Calculated properties

crystal	symmetry	case	functional	work function [eV]
TbFe2GeN (112)	#63	-	r²SCAN	3.88
NiB	Cmcm	(130) surface, no spin	r²SCAN+rVV10	5.39
HfTaRu2 (110)	#225	-	r²SCAN	4.50
Ca3Pd6Bi5 (012)	#71	-	r²SCAN	3.85
Sc3AgGa2 (01-12)	#164	-	r²SCAN	3.39
La2SnTe (105)	#141	-	r²SCAN	3.36
Nb4NiGa (211)	#124	no spin	r²SCAN	4.30
PdPt8 (301)	#139	-	r²SCAN	5.66
Heusler MgNi2In	Fm-3m	(221) surface, no spin	r²SCAN	4.01
Ta2Au (001)	#136	-	r²SCAN	4.27
B2 NiGa	Pm-3m	(211) surface, no spin	LDA	4.94
trititanium aluminide (Ti3Al)	#194	(30-31)-oriented surface	r²SCAN	3.88
Sc4In2C (001)	#139	-	r²SCAN	3.19
PbZr2O2 (103)	#139	-	r²SCAN	3.81
CsPt	P63/mmc	(11-20) surface	r²SCAN	2.17
Ti4Ta2Nb5 (01-4)	#2	-	r²SCAN	4.45